First-principles data

| crystal | space group | case | method | workfunction [eV] |
|---|---|---|---|---|
| Zn2In3 | P4/mbm | (100) surface, 10.8 Å film | HISS | 4.22 |
| Cu2InSi | P21/m | (001) surface, 12.5 Å film | GGA-PBEsol | 3.88 |
| MgScPt | Pnma | (001) surface, 12.4 Å film | HSE | 3.35 |
| ZrVTe4 | P2/m | sheet, 1 layer | rVV10 | 5.09 |
| Cu4Pd4Pt | I4/mmm, tetragonal | (001) surface plane, 3.7 Å thick film | HSE | 4.77 |
| PtCo3Rh | R3m, rhombohedral | (11-20) surface plane, 3.9 Å thick film | GGA-PBEsol | 4.77 |
| Mo6Ta | R-3m, rhombohedral | (0001) surface plane, 12.7 Å thick film | BEEF-vdW | 4.23 |
| Al4Co3 | R-3m, rhombohedral | (10-11) surface plane, 10.2 Å thick film | GGA-PBEsol | 4.15 |